DFT results

## LiSc(SeO4)2 (I-4)
DFT-r2SCAN results
D_calc: 4.40 g cm⁻³
energy relative to the most stable decomposition products: 85 meV per atom
cohesive energy (E_coh): 4.33 eV/atom

## AlCoRuTi (F-43m)
DFT-r2SCAN results
D_calc: 7.53 g cm⁻³
energy relative to the most stable decomposition products: -24 meV per atom
cohesive energy (E_coh): 5.57 eV/atom

## Sr8Y3Cu8CrNb4O32 (P1)
r2SCAN+U results
D_calc: 5.81 g cm⁻³
energy relative to the most stable decomposition products: 53 meV per atom

## Al7La3Ni4 (C2/m)
r2SCAN+rVV10 results
D_calc: 5.51 g cm⁻³
energy relative to the most stable decomposition products: 115 meV per atom
cohesive energy (E_coh): 4.69 eV/atom
density of states at the Fermi level: 0.48 per eV per atom

## Ge15O48SiSr16 (Fm-3m)
r2SCANh results
D_calc: 6.31 g cm⁻³
energy relative to the most stable decomposition products: 94 meV per atom

## α-zirconium monosilicide
DFT-r2SCAN results
D_calc: 5.61 g cm⁻³
energy relative to the most stable decomposition products: -102 meV per atom
cohesive energy (E_coh): 6.15 eV/atom
density of states at the Fermi level: 0.22 per eV per atom
experiment: density 5.65 g/cm³ (FeB type, x-ray)

## EuH6PrRu (F-43m)
DFT-r2SCAN results
D_calc: 6.51 g cm⁻³
energy relative to the most stable decomposition products: 14 meV per atom
density of states at the Fermi level: 0.30 per eV per atom

## SnZr2 (I4/mcm)
r2SCAN+rVV10 results
D_calc: 7.35 g cm⁻³
cohesive energy (E_coh): 5.68 eV/atom
density of states at the Fermi level: 0.424 per eV per atom

## Ba8Cu8O19 (P1)
DFT-r2SCAN results
D_calc: 6.16 g cm⁻³
energy relative to the most stable decomposition products: 39 meV per atom
cohesive energy (E_coh): 4.66 eV/atom
density of states at the Fermi level: 0.16 per eV per atom

## C3Hf2Mo (P-3m1)
DFT-r2SCAN results
D_calc: 11.60 g cm⁻³
energy relative to the most stable decomposition products: 79 meV per atom
cohesive energy (E_coh): 7.58 eV/atom
density of states at the Fermi level: 0.21 per eV per atom

## B32C16IrLa16Pd31 (I-42m)
DFT-r2SCAN results
D_calc: 8.05 g cm⁻³
energy relative to the most stable decomposition products: 28 meV per atom
cohesive energy (E_coh): 5.97 eV/atom
density of states at the Fermi level: 0.37 per eV per atom

## Zr5Ti7O24 (Pc)
DFT-r2SCAN results
D_calc: 5.05 g cm⁻³
energy relative to the most stable decomposition products: 13 meV per atom
cohesive energy (E_coh): 7.08 eV/atom

## P2Pr3 (R-3m)
r2SCAN+D4 results
D_calc: 5.38 g cm⁻³
energy relative to the most stable decomposition products: 37 meV per atom
density of states at the Fermi level: 0.33 per eV per atom

## indium titanate (Pnma)
DFT-r2SCAN results
D_calc: 6.23 g cm⁻³
energy relative to the most stable decomposition products: 0 meV per atom
cohesive energy (E_coh): 5.36 eV/atom
experiment: density 6.25 g/cm³ (measured density)

## GeIn2Se (I-42d)
r2SCAN+rVV10 results
D_calc: 5.42 g cm⁻³
energy relative to the most stable decomposition products: 13 meV per atom
cohesive energy (E_coh): 3.32 eV/atom

## Al8Mg3Na (P3m1)
DFT-r2SCAN results
D_calc: 2.29 g cm⁻³
energy relative to the most stable decomposition products: 17 meV per atom
cohesive energy (E_coh): 2.90 eV/atom
density of states at the Fermi level: 0.43 per eV per atom

## Bi2Pd3Sr (C2/m)
DFT-r2SCAN results
D_calc: 9.81 g cm⁻³
energy relative to the most stable decomposition products: 12 meV per atom
cohesive energy (E_coh): 3.66 eV/atom
density of states at the Fermi level: 0.48 per eV per atom

## NaSe3TbZn (Cmcm)
r2SCAN+rVV10 results
D_calc: 5.46 g cm⁻³
energy relative to the most stable decomposition products: 72 meV per atom

## H3O5V2 (Cm)
r2SCAN+U+rVV10 results
D_calc: 3.60 g cm⁻³
energy relative to the most stable decomposition products: 6 meV per atom
experiment: H3O5V2 (häggite, C2/m): density 3.53 g/cm³ (from X-ray cell)

## Ga24In7N32Zn (P-43m)
r2SCANh results
D_calc: 6.39 g cm⁻³
energy relative to the most stable decomposition products: 78 meV per atom

## GeO4Ti (Cmmm)
DFT-r2SCAN results
D_calc: 5.15 g cm⁻³
energy relative to the most stable decomposition products: 14 meV per atom
cohesive energy (E_coh): 5.85 eV/atom

## Ca3Pt2 (R-3)
r2SCAN+rVV10 results
D_calc: 6.90 g cm⁻³
energy relative to the most stable decomposition products: -24 meV per atom
cohesive energy (E_coh): 4.64 eV/atom
density of states at the Fermi level: 0.37 per eV per atom

## rucklidgeite (Bi2PbTe4) (R-3m), no spin
r2SCAN+rVV10 results
D_calc: 7.78 g cm⁻³
cohesive energy (E_coh): 2.94 eV/atom
experiment: Bi2PbTe4 (trigonal, R-3m): density 7.92 g/cm³

## P4SY5 (I4/mmm)
r2SCAN+rVV10 results
D_calc: 4.46 g cm⁻³
energy relative to the most stable decomposition products: 18 meV per atom
cohesive energy (E_coh): 5.91 eV/atom
density of states at the Fermi level: 0.16 per eV per atom